DFT results

Within r²SCAN+rVV10, a neutral Va(Te) center (site 6 of 6) in Hg2BeTe3 (P3m1, no. 156) (36 atoms per supercell) is found to have a total spin magnetic moment of the cell of 0.000 μ_B and a highest spin magnetic moment among all atomic sites of 0.000 μ_B.

A 2D slab of C3NH5Br was studied in r²SCAN+D3(BJ)-ATM, where its ionization potential equals 7.08 eV.